Calculated properties

With ωB97X-D3(BJ), we obtain for gaseous MoO2(acac)2⁻ (doublet, anion of: bis(acetylacetonato)dioxomolybdenum) a Mo Hirshfeld charge of 0.76 e, a net Hirshfeld charge on each monatomic O ligand of the central Mo of -0.48 e, a Hirshfeld charge on each acetylacetonato ligand of -0.40 e, a Mo Hirshfeld spin population of 0.71, an unpaired spin population on each terminal O of the central Mo from Hirshfeld analysis of 0.08 and a Hirshfeld spin population on each acetylacetonato ligand of 0.06.
Calculations on gaseous MoCl(PMe3) (name: chloro(trimethylphosphine)molybdenum) with ωB97X-D3(BJ) yield a Mo Hirshfeld charge of 0.17 e, a Cl Hirshfeld charge of -0.39 e, a Hirshfeld charge on the trimethylphosphine ligand of 0.22 e, a Mo Hirshfeld spin population of 4.55, a Cl Hirshfeld spin population of 0.14 and a Hirshfeld spin population of coordinated trimethylphosphine of 0.31.
With ωB97X-D3(BJ), we obtain for gaseous MoF3⁻ (quintet, anion of: molybdenum trifluoride) (remark: a ground state's spin is unsure) a Mo Hirshfeld charge of 0.30 e, a per-atom F Hirshfeld charge of -0.43 e, a Mo Hirshfeld spin population of 3.67 and an unpaired spin population on each fluorine from Hirshfeld analysis of 0.12.
With ωB97X-D3(BJ), we obtain for gaseous MoOCl4⁺ (doublet, cation of: tetrachlorooxomolybdenum) a Mo Hirshfeld charge of 0.87 e, an O Hirshfeld charge of -0.14 e, a lowest Hirshfeld partial charge on any Cl atom of 0.04 e, a highest Hirshfeld charge on any Cl atom of 0.10 e, a Mo Hirshfeld spin population of 0.01 and an O Hirshfeld spin population of 0.00.
With ωB97X-D3(BJ), we obtain for gaseous MoCp(OH)2⁻ (triplet, anion of: (cyclopentadienyl)dihydroxomolybdenum) a Mo Hirshfeld charge of 0.34 e, a Hirshfeld charge of the cyclopentadienyl ligand of -0.57 e, a lowest net charge (Hirshfeld) on an individual hydroxido ligand of -0.40 e, a most positive Hirshfeld partial charge on a single hydroxide ligand of -0.37 e, a Mo Hirshfeld spin population of 1.57 and a Hirshfeld spin density on the cyclopentadienyl ligand of 0.24.
With ωB97X-D3(BJ), we obtain for gaseous MoCl3(NEt2)⁺ (doublet, cation of: trichloro(diethylamido)molybdenum) a Mo Hirshfeld charge of 0.75 e, a lowest Hirshfeld partial charge on any Cl atom of -0.05 e, a highest Hirshfeld charge on any Cl atom of -0.02 e, a Hirshfeld partial charge on the diethylamino group of 0.36 e, a Mo Hirshfeld spin population of 0.83 and a lowest Hirshfeld spin population on a single Cl atom of 0.05.
Calculations on gaseous Mo(C6H6)(CO)2 (name: (benzene)dicarbonylmolybdenum) with ωB97X-D3(BJ) yield a Mo Hirshfeld charge of 0.32 e, a Hirshfeld charge on the benzene ligand of -0.02 e and a Hirshfeld fragment charge of each CO ligand of -0.15 e.
Calculations on gaseous MoH2Cl4⁺ (doublet, in loosely held pieces, cation of: tetrachlorodihydridomolybdenum) with ωB97X-D3(BJ) yield a Mo Hirshfeld charge of 0.77 e, a per-atom H Hirshfeld charge of 0.01 e, a per-atom Cl Hirshfeld charge of 0.06 e, a Mo Hirshfeld spin population of 0.73, an unpaired spin population on each hydrogen from Hirshfeld analysis of 0.00 and an unpaired spin population on each chlorine from Hirshfeld analysis of 0.06.
With ωB97X-D3(BJ), we obtain for gaseous MoH2Cl⁺ (quintet, rearranged, cation of: chlorodihydridomolybdenum) a Mo Hirshfeld charge of 0.90 e, a per-atom H Hirshfeld charge of 0.10 e, a Cl Hirshfeld charge of -0.09 e, a Mo Hirshfeld spin population of 3.69, an unpaired spin population on each hydrogen from Hirshfeld analysis of 0.05 and a Cl Hirshfeld spin population of 0.21.
With ωB97X-D3(BJ), we obtain for gaseous Mo(CNMe) (name: (methyl isocyanide)molybdenum) (remark: a ground state's spin is unsure) a Mo Hirshfeld charge of 0.25 e, a Hirshfeld charge on the methyl isocyanide ligand of -0.25 e, a Mo Hirshfeld spin population of 4.15 and a Hirshfeld spin population on the methyl isocyanide ligand of -0.15.
Calculations on gaseous MoCl4(PMe3) (name: tetrachloro(trimethylphosphine)molybdenum) with ωB97X-D3(BJ) yield a Mo Hirshfeld charge of 0.52 e, a lowest Hirshfeld partial charge on any Cl atom of -0.28 e, a highest Hirshfeld charge on any Cl atom of -0.17 e, a Hirshfeld charge on the trimethylphosphine ligand of 0.28 e, a Mo Hirshfeld spin population of 1.56 and a lowest Hirshfeld spin population on a single Cl atom of 0.09.
Calculations on gaseous Mo(MeCp)(CO)(NO)⁺ (doublet, cation of: carbonyl(methylcyclopentadienyl)(nitrosyl)molybdenum) with ωB97X-D3(BJ) yield a Mo Hirshfeld charge of 0.61 e, a sum of Hirshfeld atomic charges over the MeCp ligand of 0.31 e, a Hirshfeld charge on the CO ligand of 0.13 e, a Hirshfeld charge on the nitrosyl ligand of -0.06 e, a Mo Hirshfeld spin population of 1.11 and a sum of Hirshfeld atomic spin populations over the methylcyclopentadienyl (MeCp) ligand of 0.09.
Calculations on gaseous Mo(O)HCl⁺ (quartet, rearranged, cation of: chlorohydridooxomolybdenum) with ωB97X-D3(BJ) yield a Mo Hirshfeld charge of 0.99 e, an O Hirshfeld charge of -0.24 e, a H Hirshfeld charge of 0.26 e, a Cl Hirshfeld charge of -0.01 e, a Mo Hirshfeld spin population of 2.90 and an O Hirshfeld spin population of 0.02.
With ωB97X-D3(BJ), we obtain for gaseous MoCl(NCMe)2⁻ (triplet, rearranged, anion of: bis(acetonitrile)chloromolybdenum) a Mo Hirshfeld charge of 0.48 e, a Cl Hirshfeld charge of -0.48 e, a Mo Hirshfeld spin population of 2.12 and a Cl Hirshfeld spin population of 0.05.
With ωB97X-D3(BJ), we obtain for gaseous MoCl4Br (name: bromotetrachloromolybdenum) a Mo Hirshfeld charge of 0.63 e, a lowest Hirshfeld partial charge on any Cl atom of -0.19 e, a highest Hirshfeld charge on any Cl atom of -0.05 e, a Br Hirshfeld charge of -0.08 e, a Mo Hirshfeld spin population of 0.80 and a lowest Hirshfeld spin population on a single Cl atom of -0.01.
Calculations on gaseous MoBr3⁺ (triplet, cation of: molybdenum tribromide) with ωB97X-D3(BJ) yield a Mo Hirshfeld charge of 0.70 e, a lowest Hirshfeld partial charge on any Br atom of 0.07 e, a highest Hirshfeld charge on any Br atom of 0.12 e, a Mo Hirshfeld spin population of 1.83, a lowest Hirshfeld spin population on a single Br atom of 0.01 and a highest Hirshfeld spin population among the bromine atoms of 0.15.